Simulation summary

LAK run on YLuSi₂O₇ (C2, no. 5), +2% uniaxial strain along [001] finished: me* = 0.50 m₀
DFT-PBEsol run on Li₁₆TaNbP₈O (R3, no. 146), +1.5% biaxial strain in the (0001) plane, other dimensions held finished: me* = 0.67 m₀